Formula, Space group, System, Functional, Energy to give off NH3 [eV per molecule], Mass that the first step gives off as NH3 [%]
NaCN2H, Pbcm, species: NH3, DFT (r2SCAN), 0.50, 8.9